Computed values

orthorhombic CuS (space group Pbca, No. 61) by r2SCAN+rVV10 → formation energy from the elements -0.15 eV/atom [observed: CuS (covellite, P63/mmc): formation enthalpy = -53.1 kJ/mol (298.15 K)]
trigonal CuSc7Zr8N16 (space group P-3m1, No. 164) by r²SCAN → formation energy from the elements -1.96 eV/atom
La3O3(OH)Se (space group R-3m) by optB86b-vdW → formation energy from the elements -2.99 eV/atom
Pd5Bi2 (space group I-42d) by r²SCAN → formation energy from the elements -0.04 eV/atom
monoclinic RhAu2Hg2Cd3 (space group C2/m, No. 12) by GGA-PBEsol → formation energy from the elements -0.07 eV/atom
Ba4PtSe3 (space group I4/mmm) by r2SCAN+rVV10 → formation energy from the elements -1.96 eV/atom
triclinic CoVO4 (space group P-1, No. 2) by r2SCAN+U → formation energy from the elements -1.78 eV/atom
monoclinic SrMgCdP2 (space group C2/m, No. 12) by GGA-PBEsol → formation energy from the elements -0.81 eV/atom
TaNbSnC (space group R-3m) by r²SCAN → formation energy from the elements -0.43 eV/atom
orthorhombic CsBaSr2Ge4 (space group Cmm2, No. 35) by r²SCAN → formation energy from the elements -0.54 eV/atom
Ru3Nb4O14 (space group P42/mnm) by r²SCAN → formation energy from the elements -2.22 eV/atom
hexagonal Zr6RuSb2 (space group P-62m, No. 189) by r²SCAN → formation energy from the elements -0.66 eV/atom
orthorhombic β-LiAlO2 by r²SCAN → formation energy from the elements -2.98 eV/atom [observed: LiAlO2 (phase not stated): formation enthalpy = -1190 kJ/mol (298 K)]
orthorhombic VFe3B4 (space group Pmm2, No. 25) by r²SCAN → formation energy from the elements -0.41 eV/atom
triclinic MnAl30GeO48 (space group P1, No. 1) by PBE0 → formation energy from the elements -2.98 eV/atom
orthorhombic PbAl2O4 (space group Ama2, No. 40) by r²SCAN → formation energy from the elements -2.73 eV/atom
tetragonal Mg2SeS (space group P4/mmm, No. 123) by r2SCAN+rVV10 → formation energy from the elements -1.56 eV/atom
LaAl3C3 (space group P63/mmc) by r2SCAN+rVV10 → formation energy from the elements -0.28 eV/atom
Ti12Mo4N15 (space group P4/mmm) by r²SCAN → formation energy from the elements -1.57 eV/atom
KB4O6 (space group P-3) by r²SCAN → formation energy from the elements -2.42 eV/atom
orthorhombic CdThSe3 (space group Cmcm, No. 63) by r2SCAN+rVV10 → formation energy from the elements -1.49 eV/atom
BiRhTi4Sn14O40 (space group P-1) by r2SCANh → formation energy from the elements -2.05 eV/atom
monoclinic Ga15MoN16 (space group Cm, No. 8) by r²SCAN → formation energy from the elements -0.54 eV/atom
Zn15Sn8RuO32 (space group C2/m) by r2SCANh → formation energy from the elements -1.69 eV/atom